Within HSE06 ΔSCF on r2SCAN+rVV10 geometries, a surface Ge atom (bonded to 3 Ge, and to N of the adsorbate; 0.6 Å below the adsorbate-free surface's top heavy atom; one of 2 alike) beside intact adsorbed Ti(NMe2)4 on bare Ge(100), with buckled dimers (p(2×2)) (coverage 0.78 per nm²) (remark: its lab check passed, but had no case like this; a 3p hole stands in for the 3d one) is found to have an E_B(Ge 3d5/2) (adsorbate-free surface E_vac = 0, calibrated to one experimental line) of 34.00 eV and an E_B(Ge 3d5/2) − E_B(substrate Ge 3d5/2) of 0.18 eV. Within HSE06+D3(BJ)//r2SCAN+rVV10, Bi_4/β-Si3N4(10-10) with surface NH2 and NH densities of 4.5 and 4.5 nm⁻², respectively (not reacted with the substrate) (remark: the same calculation in r2SCAN+rVV10 missed its lab check) is found to have an energy change on going from the flat-lying to the heaped or upright form of -1.13 eV. The removal of one surface atom as CCl(g) on Cl/diamond(100), coverage 2.0 Cl nm⁻², adsorbed on the clean 2×1 reconstruction with symmetric dimers (1.01 nm² surface cell) was studied in RPBE//r2SCAN+rVV10 (remark: not checked against measurements; an upper bound; its electronic state is in doubt; r2SCAN+rVV10's magnetism here may be an artefact), where its minimum removal energy over the sites sampled, any ligands coming from the surface equals 7.41 eV. Within r2SCAN on HSE06 geometries, In on Ga's site next to interstitial F in wurtzite GaN (space group P63mc) (charge 0, spin 1/2, about C1 symmetry, nucleus: Ga with 4 N at 1.93 to 1.99 Å and 1 F at 2.01 Å, 1.99 Å from the atom with the most spin) (remark: this charge is never the stable one) is found to have a ⁶⁹Ga quadrupole coupling constant of -16.4 MHz and a N↑ − N↓ in the atom's Voronoi cell of -0.008 electrons. A hafnium–oxygen defect pair (Hf_{Y}–O_{i}) in cubic Y2O3 (space group #206) (charge -2, C1 symmetry, local vibrational mode: the highest of 3, mainly a stretch of Hf-O) was studied in DFT-r2SCAN, where its fractional contribution to the kinetic energy of the mode from one oxygen atom located 2.53 Å from the defect oxygen equals 0.32, its kinetic energy distribution (KED) fraction for the O atom in the defect equals 0.31, its fractional contribution to the kinetic energy of the mode from one oxygen atom located 2.58 Å from the defect oxygen equals 0.15, its fractional contribution to the kinetic energy of the mode from one oxygen atom located 2.50 Å from the defect oxygen equals 0.05 and its angle between ⟨111⟩ and the displacement of the defect O atom equals 8 °. Within r2SCAN on r2SCAN+rVV10 geometries, one H2O molecule in borosilicate glass with four B to 15 Si (modelled as Si30B8O72) (at one cell's bottleneck, in a ring of 6 Si, 2 B and 8 O atoms, centred 2.18 Å from the nearest atom of the undisturbed glass, closest contact H to O 1.62 Å) (remark: not checked against measurements; the glass is a bond-switching model) is found to have a bottleneck energy of the easiest permeation path through the glass, relative to the permeant in vacuum of 0.55 eV and a diffusion barrier (highest point on the lowest-barrier path through the glass, relative to the lowest-energy site) of 0.97 eV. Within DFT-r2SCAN, a magnesium–nitrogen defect pair (Mg_{Ga}–N_{As}) in zinc-blende GaAs (space group #216) (charge state -1) is found to have a ⟨q_Bader⟩ over 3 Ga atoms at 2.5 Å from the defect centre of 0.88 e, a ⟨q_Bader⟩ over 3 As atoms at 3.3 Å from the defect centre of -0.90 e, a ⟨q_Bader⟩ over 5 As atoms at 4.0 Å from the defect centre of -0.68 e, a ⟨q_Bader⟩ over 5 Ga atoms at 4.3 Å from the defect centre of 0.65 e and a ⟨q_Bader⟩ over 3 As atoms at 4.7 Å from the defect centre of -0.68 e. Within r2SCAN+rVV10 + harmonic transition-state theory on rescaled r2SCAN geometries and vibrations, fluorine interstitial migration in tetragonal WSi2 (space group #139) (along the fastest diffusion direction, in the (001) plane) (remark: not checked against measurements; most of the impurity would be trapped at vacancies, so a measured diffusivity would be lower) is found to have a log₁₀ D (D in m²/s) at 100 °C of -11.9, a log₁₀ D (D in m²/s) at 400 °C of -9.7, a log₁₀ D (D in m²/s) at 800 °C of -8.6, an activation energy for diffusion from the Arrhenius slope at 400 °C of 0.38 eV and a log10 D_0 (D_0 in m²/s, T = 400 °C) of -6.8. Ti on Hf's site next to Y on Hf's site in HfZrO4 (space group Pc) (polar orthorhombic phase, Hf and Zr in alternate (001) planes, charge 0, spin 1/2, about C1 symmetry, nucleus: Y with 7 O at 2.14 to 2.55 Å, part of the defect, 4.67 Å from the atom with the most spin) was studied in DFT-HSE06 (remark: a lower, rearranged state exists), where its N↑ − N↓ in the atom's Voronoi cell equals 0.003 electrons, its local p-channel spin population (PAW-sphere projection) equals 0.003 electrons, its N_d↑ − N_d↓ in the atom's PAW sphere equals 0.001 electrons and its f-projected spin magnetization within the atom's PAW sphere equals 0.001 electrons. A surface F atom (bonded to Hf of the adsorbate; 0.7 Å above the adsorbate-free surface's top heavy atom) beside reacted HfCp(NMe2)3 (split into C9H17FHfN2 (with F from the slab, with no bond to the surface) and C2H6N (on Si)) on Si(100)-(2×1), with one F on each dimer atom (coverage 0.85 per nm²) was studied in r2SCAN ΔSCF on r2SCAN+rVV10 geometries (remark: its lab check passed, but had no case like this; other products may be lower), where its E_B(F 1s) (adsorbate-free surface E_vac = 0, calibrated to one experimental line) equals 689.91 eV. Within ωB97M-V//ωB97X-D3(BJ), the gas-phase ligand metathesis Hf(N(CH3)2)4 + SiCl4 ⟶ Hf(N(CH3)2)3Cl + SiCl3N(CH3)2 (remark: not checked against measurements; a far lower saddle may exist) is found to have an enthalpy of activation at 298 K (singlet pathway, from separated reactants) of -57.6 kJ mol⁻¹. Within HSE06 on r2SCAN geometries, an In atom (with a share of the trapped electrons; neighbours O at 2.10, 2.15, 2.18 and 2.58 Å; nearest metal Zn at 2.65 Å; 4.13 Å from the defect) at interstitial H (charge -1; as a hydroxyl; nearest metals Zn at 2.5 Å, Zn at 2.6 Å, Ga at 2.6 Å, Zn at 2.7 Å and Zn at 3.0 Å) in amorphous oxide with a metal composition of In:Ga:Zn = 5:1:6 (remark: such values missed their lab check, which had only other elements; a learned potential made the glass; it may ionize in a larger cell; metals trap two of the electrons, and in HSE06 such forms are almost never as stable as charge +1; includes a lasting rearrangement of the glass) is found to have an indium-115 quadrupolar coupling C_Q of -297 MHz and a η_Q of 0.65. initially clean Pd(100) after adsorption of 13.2 Cl atoms per nm² (1.21 nm² surface cell) was studied in r2SCAN+rVV10 (remark: a rebuilt layer, which a real surface needn't reach; from a provisional projection; its electronic state is in doubt; r2SCAN+rVV10's magnetism here may be an artefact), where its average ICOHP(Cl–Pd) (added Cl bound to 2 Pd, one or more of which sit over 0.6 Å above it) equals -2.23 eV and its average ICOBI(Cl–Pd) (added Cl bound to 2 Pd, one or more of which sit over 0.6 Å above it) equals 0.35. Within PBEsol on HSE06 geometries, a magnesium–tantalum defect pair (Mg_{Hf}–Ta_{Hf}) in baddeleyite-type HfO2 (charge -2, spin 1/2, about C1 symmetry, nucleus: Hf with 7 O at 2.06 to 2.24 Å, 3.44 Å from the atom with the most spin) (remark: hardly checked against measurements for such a metal; the isotropic part lacks core polarization) is found to have an isotropic hyperfine coupling constant of ¹⁷⁷Hf of 15.2 MHz and a ¹⁷⁷Hf dipolar HFC A_dip (A∥ = A_iso + 2A_dip) of 0.74 MHz. the reaction Ti(N(CH3)2)3Cp(g) + [AlCl3]2(g) + 3 H2(g) → TiAl(s) + AlCp(g) + 3/2 HN(CH3)2(g) + 3/2 CH3NCH2(g) + 6 HCl(g) was studied in rev-vdW-DF2 (remark: this method missed its lab check, putting depositions too far uphill), where its ΔE_el for the reaction equals 11.30 eV, its Gibbs reaction energy at 200 °C, all gases at 1 bar each equals 7.37 eV, its Gibbs reaction energy at 300 °C, all gases at 1 bar each equals 6.59 eV and its Gibbs reaction energy at 400 °C, all gases at 1 bar each equals 5.83 eV. Si-substituted cubic BN (F-43m) ([Si] = 2.7×10²¹ cm⁻³, 3.12% of B sites) (neutral dopants arranged periodically, fixed undoped r2SCAN cell, without spin-orbit interaction) was studied in DFT-r2SCAN (remark: the same calculation in HSE06 missed its lab check), where its calculated change in E_g on adding as many electrons to the undoped host in jellium equals -0.023 eV, its electron optical effective mass (undoped host, same electron concentration, jellium background) equals 0.441 m_0 and its unscreened plasma energy ħω_p of the undoped host at the same electron density in jellium equals 2.88 eV. An O atom (bonded to 3 In; to 3 In and 1 Ga without the defect; 2.77 Å from the defect) at an O vacancy holding one H (charge +1; as H on metal; the missing O was bonded to 4 In; nearest metals In at 2.1 Å, In at 2.2 Å, In at 2.6 Å, In at 2.6 Å and In at 3.7 Å) in amorphous oxide with a metal composition of In:Ga:Zn = 3:1:1 was studied in DFT-r2SCAN (remark: not checked against measurements; a learned potential made the glass; without the cell's charged background, about 0.2 eV higher per unit of positive charge; with the core hole its sign may differ), where its ΔE_B(O 1s, initial state) with respect to the pristine-film O average equals 0.17 eV and its initial-state contribution to the O 1s binding energy shift, referenced to the same atom with no defect present equals 0.02 eV. Within RPBE//r2SCAN+rVV10, the reaction Cr* + 3 F* + 2 Hacac(g) → Cr vacancy + CrF(acac)2(g) + 2 HF(g) at a top Cr atom (originally bonded to 5 F) on five-coordinate site of CrF3(01-12) (1.27 nm² surface cell) (remark: r2SCAN+rVV10 missed its lab check on which materials etch; includes a rearrangement of the surface) is found to have an overall reaction energy per atom removed of 2.41 eV. Zr_Cu substitutional defect in amorphous Cu50Ta50 (average over sites) was studied in PBEsol on r2SCAN geometries (remark: not checked against measurements; a learned potential made the glass; only 2 sites gave a value), where its E_f of the substitutional defect relative to bulk Zr and bulk Cu equals 0.59 eV. Within PBEsol on rescaled r2SCAN geometries, a freestanding 1.11 nm (10-11) film of hexagonal Ti (space group #194) (10 atomic layers, Ti termination top and bottom, bulk-truncated d_12 = 0.37 Å) (remark: functionals differ widely on its moments) is found to have a maximum atomic magnetic moment of 0.46 μB, a minimum local magnetic moment (negative if antiparallel to the largest) of -0.46 μB and a sum of local magnetic moments per 10-atom cell of 0.00 μB. Antisite nitrogen on the boron sublattice (N_{B}) in h-BN (at the measured lattice, charge +1, spin 1/2, about D3h symmetry, nucleus: B with 3 N at 1.44 to 1.46 Å, 5.0 Å from the atom with the most spin, mean of 6 alike) was studied in DFT-HSE06 (remark: in a test radical the isotropic part was over 25% off the all-electron value), where its isotropic ¹¹B hyperfine coupling constant equals -0.41 MHz and its b(¹¹B) (A∥ = a + 2b) equals 0.18 MHz. gaseous Hf(NH2)(NMe2)2 (name: amidobis(dimethylamido)hafnium) was studied in binary-encounter-Bethe (BEB) theory on G0W0 levels//ωB97X-D3(BJ) (remark: not checked against measurements), where its σ_ion (total, electron impact, 8 eV) equals 0.812 Å², its σ_ion (total, electron impact, 10 eV) equals 2.03 Å², its σ_ion (total, electron impact, 12 eV) equals 3.56 Å², its σ_ion (total, electron impact, 15 eV) equals 6.31 Å², its σ_ion (total, electron impact, 20 eV) equals 11.9 Å² and its σ_ion (total, electron impact, 30 eV) equals 19.5 Å². Within LAK on r2SCAN geometries, a Zn atom (bonded to 4 O; 3.06 Å from the defect) at an O vacancy (charge +2; the missing O was bonded to 2 Ga and 1 Zn; nearest metals Zn at 2.6 Å, Ga at 2.9 Å, Ga at 3.0 Å, Zn at 3.1 Å and Zn at 3.2 Å) in amorphous oxide with a metal composition of In:Ga:Zn = 1:1:2 (remark: such values missed their lab check; a learned potential made the glass; includes a lasting rearrangement of the glass) is found to have an electric quadrupole interaction constant C_Q(⁶⁷Zn) of -15.0 MHz. Within harmonic transition-state theory on r2SCAN+rVV10//rev-vdW-DF2, the loss of one H atom from adsorbed CH3C(C)NH2 to the Pt(111) surface, leaving CH3C(C)NH* and H* (remark: the same calculation in rev-vdW-DF2 missed its lab check on barriers) is found to have a log10 of the rate constant of the forward reaction in s⁻¹ at 200 °C of 3.4, a log10 of the rate constant of the forward reaction in s⁻¹ at 300 °C of 5.2, a log10 of the rate constant of the forward reaction in s⁻¹ at 400 °C of 6.4 and a log10 of the reverse rate constant in s⁻¹ at 300 °C, per site at unit coverages of 8.4. Within G0W0@ωB97X-D3(BJ)//ωB97X-D3(BJ), gaseous NiCp(OH) (name: (cyclopentadienyl)(hydroxo)nickel) (remark: not checked against measurements) is found to have an ionisation energy of occupied level 1, counted from the highest, degenerate levels grouped of 8.4 eV, an ionisation energy of occupied level 2, counted from the highest, degenerate levels grouped of 9.5 eV, an ionisation energy of occupied level 3, counted from the highest, degenerate levels grouped of 9.9 eV, an ionisation energy of occupied level 4, counted from the highest, degenerate levels grouped of 10.1 eV, an ionisation energy of occupied level 5, counted from the highest, degenerate levels grouped of 10.1 eV and an ionisation energy of occupied level 6, counted from the highest, degenerate levels grouped of 10.6 eV. the pre-reactive complex for gas-phase ligand exchange between SnCl2 and SiH2Cl2 to form SnHCl and SiHCl3 (spin singlet) was studied in ωB97X-D3(BJ), where its separation of the silicon and chlorine atoms between which the reaction forms a bond equals 3.35 Å and its MBO of the Si–Cl bond that forms in the reaction equals 0.06. Within PBE0-D3(BJ)/SMD//B3LYP-D4, aqueous-phase oxidation of the Ge-Ge bond of Ge(GeH3)2(OH)-GeH3 (Ge cluster model) by H2O2 + NH3 (+3 explicit H2O, [preassociated etchant] = 1 M, stepwise oxidation) (remark: this method missed its lab check; ωB97M-V's barriers for Ge and SiGe are far above those from measured etch rates) is found to have an overall free-energy barrier ΔG‡ (25 °C, largest climb from the reactants or any earlier minimum) of 95.0 kJ mol⁻¹ and a log10(k_Eyring/s⁻¹) per bond at 25 °C with 1 mol/L pre-associated etchant of -3.8. Within DFT-r2SCAN, Cr on Al's site in zinc-blende AlAs (space group F-43m) (net spin 2 μB at charge +1 and 3 μB at charge 0) (remark: may be a broken-symmetry spin state; such energies were too low in their lab check) is found to have a classical (Franck-Condon) emission energy for radiative electron capture at charge +1 of 1.20 eV, a vertical defect-to-conduction-band transition energy, initial charge 0 of 1.58 eV, a photon energy of vertical emission on hole capture at charge 0, if radiative of 0.23 eV and a vertical photoionisation energy for hole release from charge state +1 of 0.61 eV. single Y atom on freestanding h-BN monolayer with a 21.8° tilt grain boundary of pentagon-heptagon (5-7) pairs containing N-N bonds (adsorption site on approach from below) was studied in r2SCAN+rVV10, where its Q_B(Y) equals 0.74 e, its m_Hirshfeld(Y) equals 0.83 μB, its net magnetic moment (spin) equals 1 μB, its r_min(Y–N) equals 2.47 Å and its r_min(Y–B) equals 2.52 Å. Within optB88-vdW//rev-vdW-DF2, HCOOH* to HCO* + OH* conversion on an acac-precovered Mo(110) surface (2.3 acac per nm²) (1.75 nm² cell, acac: acetylacetonate) (remark: the same calculation in rev-vdW-DF2 missed its lab check on clean surfaces' barriers; the layer has a lower arrangement that the search missed) is found to have a reaction barrier measured from the adsorbed reactant of 0.60 eV. Within r2SCAN+rVV10, a C atom (in C2H6N; bonded to 3 H and N; C-N 1.46 Å) of reacted W(NtBu)2(NMe2)2 (split into C10H24N3W (on Al and N) and C2H6N (on Al)) on bare AlN(10-10) (coverage 0.59 per nm²) (remark: other products may be lower) is found to have a length of the shortest carbon–hydrogen bond of 1.09 Å, a maximum bond distance r_max(C–H) of 1.10 Å and a height above the topmost non-hydrogen atom of the adsorbate-free surface of 2.6 Å. Within optB88-vdW//rev-vdW-DF2, the surface reaction SiH3CH3_ad → SiH2CH3_ad + H_ad on Si-terminated NbSi2(10-12) in the presence of 6.5 coadsorbed Br per nm² (surface cell area 1.53 nm²) (remark: the same calculation in rev-vdW-DF2 missed its lab check on clean surfaces' barriers; the surface itself rearranges; it binds differently on the clean surface) is found to have a change in apparent activation energy relative to the clean surface, both measured from the gas phase of 1.16 eV.